Simulation summary

- LaCuO3 [Cmme]: r2SCAN+U theoretical density 5.95 g cm⁻³, E_hull (compound itself excluded from the hull) 45 meV per atom
- tetragonal GaN [#136]: r2SCAN theoretical density 5.82 g cm⁻³, E_hull (compound itself excluded from the hull) 56 meV per atom, cohesion energy 4.38 eV per atom; vs observed: GaN (hexagonal, P63mc): density 6.108 g/cm³; GaN (wurtzite, P63mc): cohesive energy 4.64 eV per atom